Simulation summary

With r2SCAN+rVV10, we obtain for chlorothiazide form I (C7H6O4N3S2Cl) an EFG Vzz (Cl) of 36.6 ×10²¹ V/m², an EFG asymmetry parameter η at the Cl site of 0.17, an unsigned quadrupole coupling constant (QCC) of Cl of 72.3 MHz and a max. NQR freq. (Cl) of 36.3 MHz.
With r²SCAN, we obtain for Br4ClN5Sr10 (space group R-3m, rhombohedral) an EFG Vzz (Cl) of 1.45 ×10²¹ V/m², an EFG asymmetry parameter η at the Cl site of 0.00, an unsigned quadrupole coupling constant (QCC) of Cl of 2.86 MHz and a max. NQR freq. (Cl) of 1.43 MHz.
Calculations on AgAs2MnO7 (space group C2, monoclinic) with r2SCAN+U yield an EFG Vzz (Ag) of -6.88 ×10²¹ V/m², an EFG asymmetry parameter η at the Ag site of 0.80, an EFG Vzz (Mn) of 4.06 ×10²¹ V/m², an EFG asymmetry parameter η at the Mn site of 0.02, an unsigned quadrupole coupling constant (QCC) of Mn of 32.4 MHz and a max. NQR freq. (Mn) of 9.73 MHz.
With r²SCAN, we obtain for Al2BeS4 (space group I-42m, tetragonal) an EFG Vzz (Be) of -0.062 ×10²¹ V/m², an EFG asymmetry parameter η at the Be site of 0.00, an unsigned quadrupole coupling constant (QCC) of Be of 0.080 MHz, a max. NQR freq. (Be) of 0.040 MHz, an EFG Vzz (Al) of 0.27 ×10²¹ V/m² and an EFG asymmetry parameter η at the Al site of 0.00.
Calculations on Na3NbO4 (space group P2/c) with r²SCAN yield an EFG Vzz (Nb) of -2.50 ×10²¹ V/m², an EFG asymmetry parameter η at the Nb site of 0.76, an unsigned quadrupole coupling constant (QCC) of Nb of 19.4 MHz and a max. NQR freq. (Nb) of 3.07 MHz.
Calculations on C14H12F2N6O2S (space group P-1) with r2SCAN+rVV10 yield an EFG Vzz (S) of 3.65 ×10²¹ V/m², an EFG asymmetry parameter η at the S site of 0.89, an unsigned quadrupole coupling constant (QCC) of S of 6.12 MHz and a max. NQR freq. (S) of 3.44 MHz.
With r²SCAN, we obtain for Ba7Rh(BO3)6 (space group R-3) an EFG Vzz (Rh) of -18.2 ×10²¹ V/m², an EFG asymmetry parameter η at the Rh site of 0.47, an EFG Vzz (B) of 2.56 ×10²¹ V/m², an EFG asymmetry parameter η at the B site of 0.30, an unsigned quadrupole coupling constant (QCC) of B of 2.51 MHz and a max. NQR freq. (B) of 1.27 MHz.
With r²SCAN, we obtain for BLaPt3 (space group P4mm, tetragonal) an EFG Vzz (La) of -3.39 ×10²¹ V/m², an EFG asymmetry parameter η at the La site of 0.00, an unsigned quadrupole coupling constant (QCC) of La of 16.9 MHz, a max. NQR freq. (La) of 3.61 MHz, an EFG Vzz (B) of -0.62 ×10²¹ V/m² and an EFG asymmetry parameter η at the B site of 0.00.